Task: estimate the r2SCAN meta-GGA result for Lu7Y2Pd5Cu2 (P4mm) (remark: the magnetic order is undecided).
Answer: magnetic moment 0.04 μB per atom

Q: What does r2SCAN meta-GGA give for Hg2Pd (Fm-3m, #225)?
A: The magnetic moment is 0.00 μB per atom.

Task: estimate the r2SCAN+rVV10 result for NaCs2SbF6 (Fm-3m, #225).
Answer: magnetic moment 0.00 μB per atom

Q: What does r2SCAN+rVV10 give for LiGeSbTe3 (Cm, #8)?
A: The magnetic moment is 0.00 μB per atom.

Q: What does HSE06 hybrid DFT give for Cu3LuSe2I2 (R3m, #160)?
A: The magnetic moment is 0.00 μB per atom.

Task: estimate the HSE06+D3 result for CaNa2O2 (P-3m1, #164).
Answer: magnetic moment 0.00 μB per atom

Task: estimate the r2SCAN meta-GGA result for Nb2BAs (R3m, #160).
Answer: magnetic moment 0.00 μB per atom

Task: estimate the r2SCAN+rVV10 result for Li2SiN2 (I-42d, #122).
Answer: magnetic moment 0.00 μB per atom

Task: estimate the r2SCAN+rVV10 result for CuSc3N (R-3c, #167).
Answer: magnetic moment 0.00 μB per atom

Task: estimate the r2SCAN meta-GGA result for In3Ti9H2 (R3m, #160) (remark: the magnetic order is undecided).
Answer: magnetic moment 0.09 μB per atom

Q: What does HSE06 hybrid DFT give for Sc(CN2)F (P4/mbm)?
A: The magnetic moment is 0.00 μB per atom.

Q: What does r2SCAN meta-GGA give for In3Li2 (Cmmm, #65)?
A: The magnetic moment is 0.00 μB per atom.

Task: estimate the r2SCAN meta-GGA result for BiHg2BeF7 (P1).
Answer: magnetic moment 0.00 μB per atom

Q: What does r2SCAN+rVV10 give for Fr2LiVO4 (Cmc21)?
A: The magnetic moment is 0.00 μB per atom.

Task: estimate the r2SCAN meta-GGA result for SnGaNi3S2 (R-3m, #166).
Answer: magnetic moment 0.00 μB per atom

Task: estimate the r2SCAN+D4 result for Si2AsPCl2 (Pm, #6).
Answer: magnetic moment 0.00 μB per atom